DFT (r2SCAN) predicts that Mn3Sc3Se8 [R-3m, no. 166] has an energy above hull (E_hull) of 24 meV atom⁻¹, a cohesion energy of 4.44 eV per atom and a density of 4.60 g cm⁻³.